Compound & System & Functional & Lowest Wiberg bond order from In to the ligand's alcohol OH & Highest Wiberg bond order from In to the ligand's alcohol OH & Wiberg bond order from In to the ligand's amine N & Wiberg bond order from In to water \\
\hline
[In(C$_{6}$H$_{15}$NO$_{3}$)(H$_{2}$O)$_{3}$]³⁺(aq) & capped octahedral, singlet, ligand bound by 3 alcohol OH and 1 amine N, protonated at coordinated alcohol O ×3; ligand, in any protonation state: triethanolamine & ωB97M-V/SMD//B3LYP-D4 with no outer waters & 0.28 & 0.29 & 0.35 & 0.29 \\